{"compound": "hexagonal Gd2O3", "space_group": "P-3m1", "method": "r²SCAN", "net magnetization [Bohr magnetons per atom]": 0.00}
{"compound": "(112)-oriented TiPd5Si surface", "space_group": "P4/mmm", "method": "r²SCAN", "electron work function [eV]": 4.98}
{"compound": "(112)-oriented D022 TiAl3 surface", "method": "the study of adsorption in HSE06 (starting from r2SCAN's structures)", "ΔE_H* (HSE06) [eV]": -0.65}
{"compound": "(001)-oriented Ag2SiS3 surface", "space_group": "P2_1/c", "method": "HSE06, as a correction to r2SCAN+rVV10", "ionization energy of the lowest-energy surface (HSE06) [eV]": 6.08, "HSE06 electron affinity [eV]": 3.56}